DFT results

TaCu [P4/nmm] was studied in r2SCAN, where its lowest optical-branch frequency at the BZ center (negative for an imaginary mode) equals 104.1 1/cm. Within PET-OMAD-S (machine-learned potential), In4PAs2Sb [P-4m2] (remark: without LO-TO splitting) is found to have a maximum zone-center phonon frequency (no LO-TO splitting) of 291 1/cm. Ti2Ni [I4/mcm] (on the lattice of Hf2Ni) was studied in HSE12s, where its lowest optical-branch frequency at the BZ center (negative for an imaginary mode) equals 13.17 1/cm. Ti3Pt3SnSi2 [Imm2] was studied in r2SCAN, where its mass density equals 9.373 g cm⁻³, its average nearest-neighbor distance equals 2.514 Å, its lattice constant a equals 4.219 Å, its unit cell dimension b equals 12.67 Å, its c equals 5.990 Å and its mean Sn-site bond distance (CN = 10) equals 2.875 Å.